First-principles data

Mg at the Σ3 (112)[1-10] symmetric tilt grain boundary in fcc Rh, one solute atom per 0.71 nm² by DFT-r2SCAN (remark: only its sign was checked against measurements) => Δ(2γ_int) per solute atom in the Rice-Wang model, solute at its most stable site on either fracture surface (negative = embrittling) -0.76 eV, ΔW_sep (solute at its lowest-energy fracture-surface site) -0.17 J/m²
reaction Ir(chd)* + O* → Ir* + cyclo[CH(O)CHCH2CH2CHCH]* on Ir(111), chd: 1,3-cyclohexadiene by RPBE//rev-vdW-DF2 (remark: the saddle is only one stage's, and another may be higher; a much lower path may exist; DFT didn't follow the whole path) => E_act vs. separately adsorbed reactants 3.03 eV
adsorbate-free Ru(0001) surface, ordered monolayer of the thiol C8H18S (R-SH → RS* + ½ H2, R = octyl) by r2SCAN+rVV10 on rev-vdW-DF2 geometries (remark: not checked against measurements; a small difference, which magnifies errors) => reaction energy ΔEr per molecule inserted into the monolayer (from 3.97 to 4.54 molecules/nm², negative if downhill) -2.7 eV, reaction energy ΔEr per molecule inserted into the monolayer (from 4.54 to 5.29 molecules/nm², negative if downhill) -2.7 eV
Y-doped rocksalt Al0.75Sc0.25N with 16.7% of the cation sites substituted, stress-free, one quasi-random Al28Sc12Y8N48 cell by DFT-r2SCAN (remark: not checked against measurements) => a-axis length 4.352 Å